Crystal  Symmetry  Method  Remark  Formation enthalpy [eV per atom]
SnHfSr2O6  P4/mcc  rSCAN  doubtful: it includes the strain energy of another functional's geometry  -3.16